PBEsol run on orthorhombic Zr₂VN₃ in Immm, no. 71 finished: ΔEf = -1.59 eV per atom
r2SCAN+D3(BJ)-ATM run on monoclinic NbW₂CN₂ in Cm, no. 8 finished: ΔEf = -0.66 eV per atom
LDA run on Ca3As2 in P-3m1 finished: ΔEf = -1.22 eV per atom
PBEsol run on trigonal Ga₂AlNP₂ in P3m1, no. 156 finished: ΔEf = -0.37 eV per atom
r2SCAN+rVV10+SOC run on rhombohedral Li₂TlAsBr₆ in R3̄, no. 148 finished: ΔEf = -1.21 eV per atom
r²SCAN run on Hf2TiC3 in I4/mmm finished: ΔEf = -1.09 eV per atom
LDA run on hexagonal KCuS in P6₃/mmc, no. 194 finished: ΔEf = -0.87 eV per atom
r²SCAN run on tetragonal ordered Ba₀.₅Ca₀.₅Te in P4/mmm, no. 123 finished: ΔEf = -1.93 eV per atom
r²SCAN run on monoclinic Pd₁₀CdIn in C2/m, no. 12 finished: ΔEf = -0.29 eV per atom
r²SCAN run on cubic HfPdAgIn in F4̄3m, no. 216 finished: ΔEf = -0.41 eV per atom
r²SCAN run on tetragonal TiNbZn₂ in P4/mmm, no. 123 finished: ΔEf = -0.20 eV per atom
MACE-MPA-0 (machine-learned potential) run on Ba2SrSnO in P4/mmm finished: ΔEf = -1.47 eV per atom
HSE06 run on Sc4AsSb2Bi in P2/m finished: ΔEf = -1.16 eV per atom
HSE06+D3(BJ) run on orthorhombic VNO₂F₆ in Cmmm, no. 65 finished: ΔEf = -1.86 eV per atom
r2SCAN-L run on tetragonal Sn₃S₂Se in P4/mmm, no. 123 (remark: doubtful: it includes the strain energy of another functional's geometry) finished: ΔEf = -0.41 eV per atom
RPA@r2SCAN run on 1T-Li₂NiO₂ finished: ΔEf = -1.67 eV per atom
SCAN run on tetragonal Ti₄Pt₄SnSi₃ in I4̄2m, no. 121 (remark: doubtful: it includes the strain energy of another functional's geometry) finished: ΔEf = -1.19 eV per atom
MS-B86bl run on cubic Y₆AlGaN₂ in Fm3̄m, no. 225 finished: ΔEf = -0.96 eV per atom
PBEsol run on rhombohedral Y₂Ir₃Ga in R3̄m, no. 166 finished: ΔEf = -0.82 eV per atom
rVV10 run on A15 V₃Pt finished: ΔEf = -0.39 eV per atom
rVV10 run on monoclinic CdGe₂O₂Br₂ in C2/m, no. 12 finished: ΔEf = -1.17 eV per atom
HSE06 run on Au2GeS3 in Cc finished: ΔEf = -0.12 eV per atom
r²SCAN run on Sc4Ag4AlGa3 in Imm2 finished: ΔEf = -0.46 eV per atom
optB88-vdW run on rhombohedral Pt₂Co₃ in R3̄m, no. 166 (remark: doubtful: it includes the strain energy of another functional's geometry) finished: ΔEf = 0.03 eV per atom
r²SCAN run on trigonal RuIr in P3m1, no. 156 finished: ΔEf = 0.00 eV per atom
MACE-MPA-0 (machine-learned potential) run on In3Al3P2As4 in P3m1 finished: ΔEf = -0.34 eV per atom
PBEsol run on monoclinic MgHg₂BeZn₂S₆ in Cm, no. 8 finished: ΔEf = -0.73 eV per atom
PET-MAD-S 1.6 (machine-learned potential) run on Sc5AgSe8 in F-43m finished: ΔEf = -1.73 eV per atom
HSE06 run on Co2CrSe4 in P-42m (remark: doubtful: it includes the strain energy of another functional's geometry) finished: ΔEf = -0.35 eV per atom
WC run on orthorhombic ZrTa₂C₃ in Immm, no. 71 finished: ΔEf = -0.85 eV per atom
HSE06 run on tetragonal TaNi₂Cu in I4/mmm, no. 139 finished: ΔEf = -0.15 eV per atom
PBEsol run on orthorhombic ZrTiTa₂Mo₆ in Amm2, no. 38 finished: ΔEf = -0.04 eV per atom